First-principles data

crystal, space group, method, centre of the most intense infrared absorption band [1/cm], maximum IR mode intensity [km/mol], ΣI_IR [km/mol], frequency of the highest polar LO mode [1/cm]
Ca2Ga2O5, Ima2, DFT (r2SCAN), 325, 969, 6070, 757
Al4 Mn1 Se8 Zn1, C2, r2SCAN and HSE06, 321, 1155, 4198, 399
Cr3 Mg2 S8 Ti1, R-3m, r2SCAN and HSE06, 292, 1523, 5487, 415
Mg6ZnVO8, P4/mmm, r2SCAN+U and HSE06, 374, 5055, 9607, 708